{"compound": "Ba5OS4", "space_group": "I4, no. 79", "method": "r2SCAN+rVV10 and r2SCAN", "largest shear thickness coupling k2 [%]": 0.7, "largest clamped film e31f [C/m²]": 0.15, "largest harvesting figure [GPa]": 0.2}
{"compound": "niobium oxide dibromide", "space_group": "C2, no. 5", "method": "r2SCAN and r2SCAN+rVV10", "static dielectric constant": 13}
{"compound": "TiHfSe4", "space_group": "P2/m, no. 10", "method": "HSE06 + SOC", "undoped conductivity over relaxation time (best conducting, 300 K) [×10¹⁸ per Ω m s]": 0.017, "undoped conductivity over relaxation time (best conducting, 600 K) [×10¹⁸ per Ω m s]": 0.73, "undoped conductivity over relaxation time (best conducting, 900 K) [×10¹⁸ per Ω m s]": 3.3, "undoped conductivity over relaxation time (second, 300 K) [×10¹⁸ per Ω m s]": 0.017, "undoped conductivity over relaxation time (second, 600 K) [×10¹⁸ per Ω m s]": 0.71, "undoped conductivity over relaxation time (second, 900 K) [×10¹⁸ per Ω m s]": 3.2}
{"compound": "anticotunnite sodium sulfide", "system": "n-type conduction", "method": "HSE06 + SOC", "Seebeck coefficient at 300 K (doping 1e+18 per cm³) [μV/K]": -328, "Seebeck coefficient at 300 K (doping 1e+19 per cm³) [μV/K]": -147, "Seebeck coefficient at 300 K (doping 1e+20 per cm³) [μV/K]": -40}
{"compound": "Th2N2Te", "space_group": "I4/mmm", "method": "DFT-r2SCAN", "isochoric specific heat at 298 K [J/(g K)]": 0.171}
{"compound": "SnOF2", "space_group": "Pca21", "method": "r2SCAN and r2SCAN+rVV10", "static dielectric constant": 11}
{"compound": "Sn4MgTe5", "space_group": "R-3m, no. 166", "method": "r2SCAN+rVV10", "mean phonon frequency (Mg) [cm-1]": 157, "mean phonon frequency (Sn) [cm-1]": 74, "mean phonon frequency (Te) [cm-1]": 85}
{"compound": "silica", "space_group": "Ibam, no. 72", "system": "holes", "method": "r2SCAN + SOC", "Seebeck coefficient at 600 K (doping 1e+18 per cm³) [μV/K]": 833, "Seebeck coefficient at 600 K (doping 1e+19 per cm³) [μV/K]": 635, "Seebeck coefficient at 600 K (doping 1e+20 per cm³) [μV/K]": 436, "Seebeck coefficient at 600 K (doping 1e+21 per cm³) [μV/K]": 238}